We ran LAK on r2SCAN geometries on a Ga atom (neighbours O at 1.88, 1.92, 1.96 and 1.97 Å; H at 1.68 Å; nearest metal Zn at 2.78 Å; 1.68 Å from the defect) at an O vacancy with one H 2.3 Å away (charge 0; as H on metal; the missing O was bonded to 3 Ga; the metals nearest to the vacant site are Ga at 1.8 Å, Ga at 2.0 Å, Ga at 2.2 Å, Ga at 3.1 Å and Zn at 3.4 Å) in Ga-Zn-O in the amorphous phase (Ga:Zn at. ratio 5:1) (remark: not checked against measurements; a learned potential made the glass; the isotropic part lacks core polarization; this form is never the stable one in HSE06) and found that its a_iso for ⁶⁹Ga is -56.7 MHz, its ⁶⁹Ga hyperfine tensor eigenvalue closest to zero is -46.7 MHz, its intermediate-magnitude ⁶⁹Ga A-tensor principal component is -61.0 MHz and its principal ⁶⁹Ga hyperfine coupling constant of largest magnitude is -62.4 MHz.
We ran HSE06 on r2SCAN geometries on a Ga atom (neighbours O at 1.82, 1.83 and 1.85 Å; nearest metal Zn at 2.68 Å; 2.71 Å from the defect) at an O vacancy holding one H (charge 0; as H on metal; the missing O was bonded to 1 Ga and 2 Zn; nearest metals Zn at 1.8 Å, Zn at 2.1 Å, Zn at 2.7 Å, Ga at 2.7 Å and Zn at 2.8 Å) in Ga-Zn-O in the amorphous phase (Ga:Zn at. ratio 1:5) (remark: not checked against measurements; a learned potential made the glass; this method's Ga and In couplings were 30 to 70% too small in two measured radicals; the isotropic part lacks core polarization; this form is never the stable one in HSE06) and found that its a_iso for ⁶⁹Ga is 878 MHz, its ⁶⁹Ga hyperfine tensor eigenvalue closest to zero is 823 MHz, its intermediate-magnitude ⁶⁹Ga A-tensor principal component is 832 MHz and its principal ⁶⁹Ga hyperfine coupling constant of largest magnitude is 979 MHz.
When a Ga atom (neighbours O at 1.86, 1.87, 1.88 and 1.89 Å; nearest metal Ga at 3.10 Å; 4.35 Å from the defect) at an O vacancy with one H 3.7 Å away (charge 0; as H on metal; the missing O was bonded to 2 In and 1 Ga; the metals nearest to the vacant site are In at 2.0 Å, Zn at 2.2 Å, Zn at 2.6 Å, Zn at 2.7 Å and Ga at 2.9 Å) in a-InGaZnO₄ model prepared by cooling at 270 K/ps is calculated with r2SCAN (remark: not checked against measurements; a learned potential made the glass; it may ionize in a larger cell; this method's Ga and In couplings were 30 to 70% too small in two measured radicals; the isotropic part lacks core polarization), the a_iso for ⁶⁹Ga is 49.0 MHz, the ⁶⁹Ga hyperfine tensor eigenvalue closest to zero is 47.8 MHz, the intermediate-magnitude ⁶⁹Ga A-tensor principal component is 48.1 MHz and the principal ⁶⁹Ga hyperfine coupling constant of largest magnitude is 51.2 MHz.
We ran LAK on r2SCAN geometries on the metal with the most spin at an O vacancy (charge +1) in Ga-Zn-O in the amorphous phase (Ga:Zn at. ratio 2:1) (remark: not checked against measurements; a learned potential made the glass; the isotropic part lacks core polarization; such forms are almost never the stable ones; some sites may ionize in a larger cell) and found that its isotropic ⁶⁹Ga hyperfine coupling, mean over 31 sites where that is Ga is 2093 MHz, its min. A_iso(⁶⁹Ga) of 31 sites where that is Ga is 959 MHz, its highest isotropic ⁶⁹Ga hyperfine coupling constant among 31 sites where that is Ga is 3433 MHz, its 1σ of the isotropic ⁶⁹Ga HFC over 31 sites where that metal is Ga is 765 MHz, its isotropic ⁶⁹Ga hyperfine coupling (mean over the 26 sites where it's bonded to 3 O) is 2141 MHz and its isotropic ⁶⁹Ga hyperfine coupling (mean over the 5 sites where it's bonded to 4 O) is 1844 MHz.
We ran r2SCAN on a Ga atom (neighbours O at 1.85, 1.86 and 1.86 Å; nearest metal Ga at 3.05 Å; 1.95 Å from the defect) with the most spin in its sphere at an O vacancy holding one H (charge 0; as H on metal; the missing O was bonded to 2 In and 1 Ga; nearest metals Ga at 2.0 Å, In at 2.0 Å, In at 2.1 Å, In at 3.7 Å and Ga at 3.7 Å) in amorphous In-Ga oxide (In:Ga = 1:1) (remark: not checked against measurements; a learned potential made the glass; it may ionize in a larger cell; this method's Ga and In couplings were 30 to 70% too small in two measured radicals; the isotropic part lacks core polarization; this form is never the stable one in HSE06) and found that its a_iso for ⁶⁹Ga is 2761 MHz, its ⁶⁹Ga hyperfine tensor eigenvalue closest to zero is 2698 MHz, its intermediate-magnitude ⁶⁹Ga A-tensor principal component is 2700 MHz and its principal ⁶⁹Ga hyperfine coupling constant of largest magnitude is 2886 MHz.
When a Ga atom (neighbours O at 1.90, 1.90, 1.91, 1.99 and 2.09 Å; nearest metal Ga at 2.92 Å; 4.23 Å from the defect) at an O vacancy holding one H (charge 0; as H on metal; the missing O was bonded to 4 Ga; nearest metals Ga at 1.9 Å, Ga at 2.1 Å, Ga at 2.5 Å, Ga at 2.5 Å and Ga at 2.6 Å) in amorphous In-Ga oxide (In:Ga = 1:5) is calculated with LAK on r2SCAN geometries (remark: not checked against measurements; a learned potential made the glass; it may ionize in a larger cell; the isotropic part lacks core polarization; this form is never the stable one in HSE06), the a_iso for ⁶⁹Ga is 191 MHz, the ⁶⁹Ga hyperfine tensor eigenvalue closest to zero is 187 MHz, the intermediate-magnitude ⁶⁹Ga A-tensor principal component is 187 MHz and the principal ⁶⁹Ga hyperfine coupling constant of largest magnitude is 200 MHz.
When the metal with the most spin at an O vacancy holding one H (charge 0; with one electron trapped on metals) in amorphous 1:1:4 indium-gallium-zinc oxide is calculated with r2SCAN (remark: not checked against measurements; a learned potential made the glass; this method's Ga and In couplings were 30 to 70% too small in two measured radicals; the isotropic part lacks core polarization; such forms are almost never the stable ones; some sites may ionize in a larger cell; some sites have a separate and much higher structure than the next lower charge's), the highest isotropic ⁶⁹Ga hyperfine coupling constant among 5 sites where that is Ga is 2702 MHz and the 1σ of the isotropic ⁶⁹Ga HFC over 5 sites where that metal is Ga is 579 MHz.
We ran HSE06 on r2SCAN geometries on a Ga atom (neighbours O at 1.86, 1.88, 1.90, 2.05 and 2.10 Å; nearest metal Zn at 3.08 Å; 4.56 Å from the defect) at an O vacancy with one H 3.7 Å away (charge 0; as H on metal; the missing O was bonded to 3 Ga; the metals nearest to the vacant site are Ga at 1.5 Å, Zn at 2.1 Å, Ga at 2.6 Å, Ga at 3.1 Å and In at 4.0 Å) in amorphous In-Ga-Zn oxide (In:Ga:Zn = 1:4:1) (remark: not checked against measurements; a learned potential made the glass; this method's Ga and In couplings were 30 to 70% too small in two measured radicals; the isotropic part lacks core polarization; this form is never the stable one in HSE06) and found that its a_iso for ⁶⁹Ga is 19.3 MHz, its ⁶⁹Ga hyperfine tensor eigenvalue closest to zero is 18.4 MHz, its intermediate-magnitude ⁶⁹Ga A-tensor principal component is 18.9 MHz and its principal ⁶⁹Ga hyperfine coupling constant of largest magnitude is 20.6 MHz.
We ran LAK on r2SCAN geometries on a Ga atom (neighbours O at 1.82, 1.83, 1.87 and 1.88 Å; nearest metal Ga at 2.99 Å; 4.13 Å from the defect) at an O vacancy with one H 3.0 Å away (charge 0; as H on metal; the missing O was bonded to 3 Ga; the metals nearest to the vacant site are Ga at 1.2 Å, Ga at 1.8 Å, Ga at 2.5 Å, Ga at 3.1 Å and Ga at 3.2 Å) in Ga₂O₃ in the amorphous phase (remark: not checked against measurements; a learned potential made the glass; the isotropic part lacks core polarization; this form is never the stable one in HSE06) and found that its a_iso for ⁶⁹Ga is 36.2 MHz, its ⁶⁹Ga hyperfine tensor eigenvalue closest to zero is 34.2 MHz, its intermediate-magnitude ⁶⁹Ga A-tensor principal component is 35.0 MHz and its principal ⁶⁹Ga hyperfine coupling constant of largest magnitude is 39.5 MHz.
When a Ga atom (neighbours O at 1.86, 1.88, 1.89 and 1.89 Å; H at 2.06 Å; nearest metal Ga at 3.13 Å; 2.06 Å from the defect) at an O vacancy with one H 3.7 Å away (charge 0; as H on metal; the missing O was bonded to 3 Ga; the metals nearest to the vacant site are Ga at 1.8 Å, Ga at 1.9 Å, In at 2.7 Å, Ga at 2.9 Å and Ga at 3.8 Å) in In-Ga-O in the amorphous phase (In:Ga at. ratio 1:2) is calculated with r2SCAN (remark: not checked against measurements; a learned potential made the glass; this method's Ga and In couplings were 30 to 70% too small in two measured radicals; the isotropic part lacks core polarization; this form is never the stable one in HSE06), the a_iso for ⁶⁹Ga is 175 MHz, the ⁶⁹Ga hyperfine tensor eigenvalue closest to zero is 169 MHz, the intermediate-magnitude ⁶⁹Ga A-tensor principal component is 169 MHz and the principal ⁶⁹Ga hyperfine coupling constant of largest magnitude is 186 MHz.